1. germanium (100) surface (2×1) whose dimers each carry one hydrogen atom and one OH group, with all the groups on the same side of the row, O atom (in HO4Ru; bonded to Ru, and to Ge of the surface) of reacted RuO4 (turned into HO4Ru (with H from the slab, on Ge)), adsorption density 0.78 nm⁻²: r2SCAN+rVV10 (remark: other products may be lower) bond length O-Ru 1.94 Å, bond length O-Ge (to the surface) 1.77 Å, height above the adsorbate-free surface's top heavy atom 0.1 Å
2. Os (space group P63/mmc), substitutional Re dopant: r²SCAN Bader charge of Re 0.50 e, magnetic moment of Re 0 μB, relaxation volume 0.5 Å³, shortest Re-Os distance 2.67 Å
3. diamond cubic Si (space group Fd-3m), Zn on Si's site next to interstitial Co, charge -1, spin 1, about C3v symmetry, nucleus: Si with 3 Si at 2.34 Å, 1 Zn at 2.43 Å and 1 Co at 2.65 Å, 2.65 Å from the atom with the most spin, mean of 3 alike: HSE (remark: the isotropic part lacks core polarization) isotropic ²⁹Si hyperfine coupling a -20.3 MHz, axial ²⁹Si hyperfine coupling b (A∥ = a + 2b) -1.05 MHz
4. aluminum nitride (AlN) (space group P63mc), brittle cleavage along a (10-10) sheet of Zn solutes occupying Al lattice sites, hexagonal wurtzite, zinc sheet concentration 1.62 atoms per nm² or 1 for every 4 primitive 2D cells, uncharged cell, split between atomic planes spaced 1.79 Å, each surface exposing both Al and N: r²SCAN largest atomic magnetic moment (at a rigid opening of 0.25 Å) 0.39 μB, largest atomic magnetic moment (at a rigid opening of 0.45 Å) 0.40 μB, largest atomic magnetic moment (at a rigid opening of 0.65 Å) 0.42 μB, largest atomic magnetic moment (at a rigid opening of 0.9 Å) 0.43 μB, largest atomic magnetic moment (at a rigid opening of 1.4 Å) 0.49 μB, largest atomic magnetic moment (at a rigid opening of 2.2 Å) 0.53 μB
5. reaction Mo(CH2CHCH2)Cp(CO)2* → MoCp(CO)2* + CH2CHCH2* on Mo(321) precovered with 10.8 NH per nm², slab area 1.67 × 10⁻¹⁴ cm² per cell: rev-vdW-DF2 (remark: this method missed its lab check on clean surfaces' barriers; an adsorbed state may be short-lived; it may split as it lands; only an estimate, as no saddle converged) activation barrier from the adsorbed reactant 1.28 eV
6. titanium boride (TiB2) (space group P6/mmm), Zn-for-Ti substitution, element-rich limits at μi = μi(pure element) or where a vacancy formation energy reaches zero, other compounds neglected: r²SCAN (remark: not checked against measurements; may not be converged with the cell's size) solution energy (Ti-rich, Zn from bulk Zn) 5.01 eV, solution energy (B-rich, Zn from bulk Zn) 1.65 eV
7. monoclinic HfO2 (space group P21/c), Nb on Hf's site next to interstitial H, charge -1, spin 1/2, about C1 symmetry, nucleus: O with 2 Hf at 2.02 to 2.11 Å and 1 Nb at 2.08 Å, 2.08 Å from the atom with the most spin: r2SCAN on HSE06 geometries (remark: in a test radical the isotropic part was over 25% off the all-electron value) isotropic ¹⁷O hyperfine coupling a -0.29 MHz, axial ¹⁷O hyperfine coupling b (A∥ = a + 2b) -3.52 MHz
8. a shorted capacitor of tetragonal (P4mm) BaTiO3 (001) on SrO-ended SrRuO3(001) and under SrO-ended SrVO3(001), 17 cation planes thick, ending in TiO2, cubic perovskite SrRuO3 and cubic perovskite SrVO3 strained to fit the film, abrupt single-domain model, polarized away from the top interface, at the interface that the polarization points toward: r2SCAN+rVV10 (remark: not checked against measurements) areal density of contacts from the film's Ti to the electrode's O 6.4 per nm², shortest length of contacts from the film's Ti to the electrode's O 1.82 Å, mean length of contacts from the film's Ti to the electrode's O 1.82 Å, areal density of contacts from the film's O to the electrode's Sr 25.4 per nm², shortest length of contacts from the film's O to the electrode's Sr 2.83 Å, mean length of contacts from the film's O to the electrode's Sr 2.83 Å